{"compound": "Cs2HfBr5I", "space_group": "I4mm", "method": "TASK", "theoretical lowest direct bandgap [eV]": 3.744}
{"compound": "CaInI3", "space_group": "Cmcm", "method": "r²SCAN", "remark": "doubtful: it includes the strain energy of another functional's geometry", "energy per atom referenced to the R3m structure [meV per atom]": -64.75}
{"compound": "CaCrF6", "space_group": "R-3m", "system": "fixed SrCrF6 cell", "method": "HSE", "remark": "doubtful: the run may have ended in a false, metastable or unconverged electronic or spin state", "highest spin moment of any atom [μB]": 2.108}
{"compound": "MnNiZn6", "space_group": "I4/mmm", "system": "pressurized to 12 GPa", "method": "r²SCAN", "total magnetic moment per atom [μB/atom]": 0.00}
{"compound": "AgCu3Bi3", "space_group": "I4mm", "method": "GGA-PBEsol", "DOS within ~0.2 eV of EF [states/eV per atom]": 0.409}
{"compound": "SnGe3O8", "space_group": "C2/m", "method": "mBJ", "hole effective mass (harmonic mean over directions) [m₀]": 1.696}
{"compound": "La2Ag3Pd", "space_group": "Pmm2", "system": "fixed La2Ag3Ni cell", "method": "HSE", "theoretical Eg [eV]": 0.00}
{"compound": "Cs6OSe2", "space_group": "P-3m1", "system": "pressurized to 1.5 GPa", "method": "LDA", "hole effective mass (harmonic mean over directions) [m₀]": 0.934}